reaction NbCp(CO)3* → Nb(CO)3* + (Cp)* on Si-terminated NbSi2(10-12) by rev-vdW-DF2 (remark: this method missed its lab check; the surface itself rearranges; the saddle has no imaginary mode on a rigid slab; the barrier may be too low, as DFT didn't follow the whole path; the barrier may be far too high, as the path may not begin at the reactant's lowest pose; DFT didn't follow the whole path) => transition-state energy relative to the adsorbed reactant 1.61 eV
gaseous SiH(SiH3)2, name: hydridobis(silyl)silicon by B2GP-PLYP-D3(BJ)//ωB97X-D3(BJ) => adiabatic ionization energy 7.31 eV
reactant complex of the gas-phase ligand exchange Pt(acac)2 + AlH(CH3)2 → PtH(acac) + Al(acac)(CH3)2, singlet; acac: acetylacetonate by ωB97X-D3(BJ) => molar entropy at 298 K and 1 bar referenced to the isolated reactants -174.9 J/(mol K), net Hirshfeld charge on the first reactant moiety 0.36 e
bare amorphous InGaZnO4, Si atom (bonded to 3 H and N, and to O of the surface) of intact adsorbed SiH3(NMe2), coverage 0.86 per nm² by r²SCAN+rVV10 (remark: one small patch, and a learned potential made the glass; at best metastable, as a reacted form is lower) => shortest Si–H bond length 1.49 Å, maximum bond distance r_max(Si–H) 1.61 Å, internuclear distance of the silicon-nitrogen bond 1.93 Å, interatomic distance of the Si-O bond (adsorbate to substrate) 1.80 Å, height above the topmost non-hydrogen atom of the adsorbate-free surface 0.5 Å
gas-phase EI fragmentation ZrCl₃(OSiH₃) + e⁻ → [ZrCl₂(OSiH₃)]⁺ + Cl + 2e⁻ by r²SCAN-D4//ωB97X-D3(BJ) (remark: not checked against measurements) => thermochemical reaction threshold ΔE(0 K) 12.26 eV
adsorbed C monomer on the clean (001) surface of beta-Mo₂N by r²SCAN+rVV10 (remark: not checked against measurements; the slab's magnetism may be an artefact) => adatom adsorption energy E_ads (gas-phase atom as zero, negative if bound) -8.024 eV
loss of one N(CH₃)₂ ligand from Al(N(CH₃)₂)2(acac)* to form Al(N(CH₃)₂)(acac)* and N(CH₃)₂* on the Al/Sc termination of Al₃Sc(111), acac: acetylacetonate by harmonic transition-state theory on RPBE//rev-vdW-DF2 => log10 of the site-normalized backward rate constant in s⁻¹ at unit coverages, 300 °C 4.5, log10 γ at 300 °C, γ = reaction probability per gas-surface collision -15.5
niobium monosulfide (P6̄m2, #187) by r²SCAN with spin–orbit coupling + Boltzmann transport (remark: the same calculation in r2SCAN missed its lab check) => electron-phonon resistivity at 673 K along [100] 56.6 μΩ cm, electrical resistivity due to phonon scattering at 673 K, current along c 31.7 μΩ cm, phonon-limited electrical resistivity at 673 K, averaged over directions 44.9 μΩ cm
hafnium (P6₃/mmc, #194) by RPBE => crystal binding energy relative to isolated atoms 5.89 eV atom⁻¹; vs measured: Hf (hexagonal, P63/mmc): cohesive energy = 6.44 eV per atom
uncovered (110) face of molybdenum, O atom (bonded to C, and to Mo of the surface; accepting an H bond from O) of intact adsorbed acetylacetone (enol), adsorbed at a surface density of 0.89 × 10¹⁴ per cm² by RPBE ΔSCF on r²SCAN+rVV10 geometries (remark: its lab check passed, but had no case like this) => oxygen 1s electron binding energy below the Fermi level after calibration against a single experimental peak 531.17 eV
gas-phase reaction Al(CH3CH(CH3)O)(N(CH3)2)2 → AlH(CH3CH(CH3)O)(N(CH3)2) + CH3NCH2 by transition-state theory on ωB97M-V//PBE0-D3(BJ) with Lindemann falloff (remark: this method missed its lab check on main-group rates) => base-10 logarithm of the reaction rate constant in s⁻¹ at 300 °C in N₂ at 100 Pa -3.1
reaction of surface-bound HfCl₄ with one hydrogen adatom to yield HfCl₃ and HCl, both adsorbed, on the Si-terminated (210) face of HfSi (b axis shortest, a axis longest) by RPBE//rev-vdW-DF2 (remark: a reactant or product has no intact minimum) => transition-state energy relative to the separately adsorbed reactants 1.86 eV